First-principles data

| Formula | Space group | Functional | Mean Bader charge on barium atoms [e] | Mean Bader charge on gold atoms [e] | Mean Bader charge on zinc atoms [e] | Mean Bader charge on gallium atoms [e] |
|---|---|---|---|---|---|---|
| BaAuZnGa2 | I-4m2 | r²SCAN | 1.27 | -0.95 | -0.08 | -0.12 |